DFT results

Compound, Symmetry, System, Theory, Remark, Isotropic part of the ¹⁷O hyperfine tensor [MHz], Electron–nuclear dipolar coupling constant T for ¹⁷O (A∥ = A_iso + 2T) [MHz], ¹⁷O C_Q [MHz], Atomic spin population (Voronoi partitioning) [electrons]
monoclinic HfO2, P21/c, "F on O's site next to interstitial F, charge +1, spin 1/2, on the O site with 3 Hf at a mean 2.08 Å, about C1 symmetry, nucleus: O with 3 Hf at 2.07 to 2.16 Å and 1 O at 2.22 Å, 2.22 Å from the atom with the most spin", PBEsol on HSE06 geometries, "a lower, rearranged state exists", -42.0, -40.4, -3.75, 0.254
α-quartz silicon(IV) oxide, -, "(Cu_i + B_Si) complex, charge +1, spin 1/2, about C1 symmetry, nucleus: O with 1 B at 1.59 Å, 1 Si at 1.65 Å and 1 Cu at 1.84 Å, 1.84 Å from the atom with the most spin", DD-PBE0 on HSE06 geometries, -, -35.2, -11.7, 5.61, 0.058